Simulation summary

crystal	symmetry	theory	result
RhSBr	C2/m	hybrid DFT (HSE06)	calculated smallest valence-to-conduction band separation at the same k-point 1.87 eV; calculated energy gap including spin-orbit interaction 1.81 eV
Ba2AuP3	P21/c	hybrid DFT (HSE06)	calculated smallest valence-to-conduction band separation at the same k-point 0.97 eV; calculated energy gap including spin-orbit interaction 0.88 eV; calculated direct band gap with SOC 0.96 eV
Na3CmV2O8	P21/c	DFT (r2SCAN)	calculated smallest valence-to-conduction band separation at the same k-point 3.13 eV
CsIrS2	R-3m	hybrid DFT (HSE06)	calculated smallest valence-to-conduction band separation at the same k-point 2.47 eV; calculated energy gap including spin-orbit interaction 2.27 eV; calculated direct band gap with SOC 2.46 eV
Sr4Zr3O10	I4/mmm	hybrid DFT (HSE06)	calculated smallest valence-to-conduction band separation at the same k-point 5.09 eV; calculated energy gap including spin-orbit interaction 4.78 eV
CuUI6	C2	hybrid DFT (HSE06)	calculated smallest valence-to-conduction band separation at the same k-point 1.38 eV
Ba3Cu2PuO9	C2/m	hybrid DFT (HSE06)	calculated smallest valence-to-conduction band separation at the same k-point 1.91 eV
SrNiC2	Amm2	hybrid DFT (HSE06)	calculated smallest valence-to-conduction band separation at the same k-point 0.91 eV; calculated energy gap including spin-orbit interaction 0.56 eV
Sr3MgV2O9	P-3m1	hybrid DFT (HSE06)	calculated smallest valence-to-conduction band separation at the same k-point 2.72 eV; calculated energy gap including spin-orbit interaction 2.58 eV
MnTh2Se5	C2/c	hybrid DFT (HSE06)	calculated smallest valence-to-conduction band separation at the same k-point 2.31 eV; calculated energy gap including spin-orbit interaction 1.76 eV
Hg3ZrSe2Br6	P-3m1	r2SCAN+rVV10	calculated smallest valence-to-conduction band separation at the same k-point 2.55 eV; calculated energy gap including spin-orbit interaction 2.29 eV
SrGa12O19	P63mc	hybrid DFT (HSE06)	calculated smallest valence-to-conduction band separation at the same k-point 3.98 eV; calculated energy gap including spin-orbit interaction 3.98 eV